[r2SCAN + spin-orbit coupling] LaY₂In₃Te₆ in C2/m, No. 12, holes (remark: The undoped crystal's own electrons and holes change the coefficient by 10 μV/K or more up to 10¹⁸ per cm³ at 300 K, up to 10¹⁹ at 600 K and up to 10¹⁹ at 900 K, and the second set's often at heavier doping and lower temperature too. Those values hang on the gap, and on giving electrons and holes the same relaxation time. r2SCAN usually makes a gap too narrow. HSE06 gives these bands a gap of 0.28 eV): thermopower S with 1e+18 carriers/cm³ at 600 K = 76 uV/K, thermopower S with 1e+19 carriers/cm³ at 600 K = 132 uV/K, thermopower S with 1e+20 carriers/cm³ at 600 K = 59 uV/K
[HSE06 + spin-orbit coupling] HfCoAs in Pnma, No. 62, electrons: thermopower S with 1e+18 carriers/cm³ at 600 K = -47 uV/K, thermopower S with 1e+19 carriers/cm³ at 600 K = -49 uV/K, thermopower S with 1e+20 carriers/cm³ at 600 K = -60 uV/K, thermopower S with 1e+21 carriers/cm³ at 600 K = -46 uV/K
[HSE06 + spin-orbit coupling] Tl₄O₃ in P2₁/m, No. 11, electrons: thermopower S with 1e+18 carriers/cm³ at 600 K = -479 uV/K, thermopower S with 1e+19 carriers/cm³ at 600 K = -285 uV/K, thermopower S with 1e+20 carriers/cm³ at 600 K = -126 uV/K
[r2SCAN + spin-orbit coupling] TlPt₂Se₃ in P-3m1, No. 164, electrons (remark: The undoped crystal's own electrons and holes change the coefficient by 10 μV/K or more up to 10¹⁸ per cm³ at 600 K and up to 10¹⁹ at 900 K, and the second set's often at heavier doping and lower temperature too. Those values hang on the gap, and on giving electrons and holes the same relaxation time. r2SCAN usually makes a gap too narrow. HSE06 gives these bands a gap of 0.92 eV): thermopower S with 1e+18 carriers/cm³ at 600 K = -609 uV/K, thermopower S with 1e+19 carriers/cm³ at 600 K = -468 uV/K, thermopower S with 1e+20 carriers/cm³ at 600 K = -275 uV/K, thermopower S with 1e+21 carriers/cm³ at 600 K = -106 uV/K
[HSE06 + spin-orbit coupling] CdAsP in I212121, holes: thermopower S with 1e+18 carriers/cm³ at 600 K = 605 uV/K, thermopower S with 1e+19 carriers/cm³ at 600 K = 408 uV/K, thermopower S with 1e+20 carriers/cm³ at 600 K = 217 uV/K, thermopower S with 1e+21 carriers/cm³ at 600 K = 67 uV/K
[HSE06 + spin-orbit coupling] SrAu₂F₈ in I422, No. 97, electrons: thermopower S with 1e+18 carriers/cm³ at 600 K = -776 uV/K, thermopower S with 1e+19 carriers/cm³ at 600 K = -578 uV/K, thermopower S with 1e+20 carriers/cm³ at 600 K = -380 uV/K, thermopower S with 1e+21 carriers/cm³ at 600 K = -185 uV/K
[HSE06 + spin-orbit coupling] NaSbP₂S₆ in P2₁, No. 4, electrons: thermopower S with 1e+18 carriers/cm³ at 600 K = -681 uV/K, thermopower S with 1e+19 carriers/cm³ at 600 K = -483 uV/K, thermopower S with 1e+20 carriers/cm³ at 600 K = -287 uV/K, thermopower S with 1e+21 carriers/cm³ at 600 K = -102 uV/K
[HSE06 + spin-orbit coupling] NbO₂I in Pnma, No. 62, holes: thermopower S with 1e+18 carriers/cm³ at 600 K = 683 uV/K, thermopower S with 1e+19 carriers/cm³ at 600 K = 485 uV/K, thermopower S with 1e+20 carriers/cm³ at 600 K = 290 uV/K, thermopower S with 1e+21 carriers/cm³ at 600 K = 114 uV/K
[r2SCAN + spin-orbit coupling] Ba₄Nb₂O₉ in P-3m1, No. 164, electrons: thermopower S with 1e+18 carriers/cm³ at 600 K = -735 uV/K, thermopower S with 1e+19 carriers/cm³ at 600 K = -537 uV/K, thermopower S with 1e+20 carriers/cm³ at 600 K = -339 uV/K, thermopower S with 1e+21 carriers/cm³ at 600 K = -147 uV/K
[r2SCAN + spin-orbit coupling] LaCuSnSe₃ in P2₁/m, No. 11, electrons (remark: The undoped crystal's own electrons and holes change the coefficient by 10 μV/K or more up to 10¹⁸ per cm³ at 900 K, and the second set's often at heavier doping and lower temperature too. Those values hang on the gap, and on giving electrons and holes the same relaxation time. r2SCAN usually makes a gap too narrow): thermopower S with 1e+18 carriers/cm³ at 600 K = -586 uV/K, thermopower S with 1e+19 carriers/cm³ at 600 K = -388 uV/K, thermopower S with 1e+20 carriers/cm³ at 600 K = -200 uV/K, thermopower S with 1e+21 carriers/cm³ at 600 K = -60 uV/K
[r2SCAN + spin-orbit coupling] Ag₂ZnSnTeS₃ in Cm, No. 8, holes (remark: The undoped crystal's own electrons and holes change the coefficient by 10 μV/K or more up to 10¹⁹ per cm³ at 600 K and up to 10²⁰ at 900 K, and the second set's often at heavier doping and lower temperature too. Those values, of which some even have their sign reversed, hang on the gap, and on giving electrons and holes the same relaxation time. r2SCAN usually makes a gap too narrow. HSE06 gives these bands a gap of 0.89 eV): thermopower S with 1e+18 carriers/cm³ at 600 K = -50 uV/K, thermopower S with 1e+19 carriers/cm³ at 600 K = 433 uV/K, thermopower S with 1e+20 carriers/cm³ at 600 K = 305 uV/K, thermopower S with 1e+21 carriers/cm³ at 600 K = 116 uV/K
[r2SCAN + spin-orbit coupling] orthorhombic bismuth trifluoride, electrons: thermopower S with 1e+18 carriers/cm³ at 600 K = -776 uV/K, thermopower S with 1e+19 carriers/cm³ at 600 K = -578 uV/K, thermopower S with 1e+20 carriers/cm³ at 600 K = -380 uV/K, thermopower S with 1e+21 carriers/cm³ at 600 K = -187 uV/K